Simulation summary

Formula  Symmetry  Theory  Elastic tensor component C$_{44}$ [GPa]  Poisson's ratio (Voigt–Reuss–Hill average)  Longitudinal sound velocity v$_{l}$ (polycrystalline) [km s⁻¹]  v$_{t}$ (polycrystal) [km s⁻¹]  Debye temperature (elastic) [K]
SrIr3Ga2  P6/mmm  GGA-PBEsol  82.59  0.295  4.638  2.501  320.5
rhombohedral ZnBe$_{3}$S$_{2}$Se$_{2}$  R3m, No. 160  PET-OMAD-S (machine-learned potential)  42.69  0.250  6.030  3.481  449.1
rhombohedral BaCsN$_{3}$O$_{6}$  R3, No. 146  MACE-MPA-0 (machine-learned potential)  4.88  0.369  3.065  1.397  169.3
tetragonal CuPt$_{2}$Zr  I4/mmm, No. 139  SevenNet-0 (machine-learned potential)  47.91  0.413  4.243  1.635  218.4